Calculated properties

PET-OMat-S (machine-learned potential) run on SnPb7S2Se2Te4 in I4mm finished: formation energy from the elements = -0.44 eV per atom
HISS run on Mg2CdZnSe4 in Cm, (010)-oriented surface, film thickness 6.3 Å (remark: doubtful: it includes the strain energy of another functional's geometry) finished: γ_surf = 0.43 J/m²
PBEsol run on Ca4AuSnN2 in Amm2, (010)-oriented surface, film thickness 5.2 Å finished: calculated E_gap = 0.00 eV
GAM run on CuMnSnSe4 in Imma, neutral Sn-on-Mn antisite defect, relative to the pure elements, supercell of 28 atoms (remark: doubtful: it includes the strain energy of another functional's geometry) finished: ΔEf = 1.33 eV
PBEsol run on MnGa12 in Im-3 finished: average volume per atom = 16.0 Å3/atom
r2SCAN run on LiAgC2 in P-6m2, (11-20)-oriented surface, film thickness 9.4 Å finished: avg. NN distance rNN = 1.681 Å, slab thickness between the outermost nuclei = 7.704 Å, separation of the closest pair of atoms = 1.239 Å
r2SCAN run on CoSe in R3m, Bi-on-Se substitution, 1 out of 15 finished: near-Fermi-level density of states (DOS, window half-width ≈ 0.4 eV) = 0.674 states/eV per atom
HSE06 run on Rb2TlBr3 in Immm, (001)-oriented surface, film thickness 21.5 Å finished: calculated direct band gap = 4.579 eV